BeS(110)/rhombohedral Al2O3(01-12) junction by r²SCAN+rVV10 with HSE06 band edges -> valence band offset ΔEv (positive if lower in Al2O3) 3.02 eV, conduction band offset ΔEc (positive if lower in Al2O3) -1.10 eV
La2TiO5(001)/Si3Ge(112) [diamond structure (110)] junction by r²SCAN+rVV10 with HSE06 band edges -> valence band offset ΔEv (positive if lower in Si3Ge) -3.51 eV, conduction band offset ΔEc (positive if lower in Si3Ge) 0.756 eV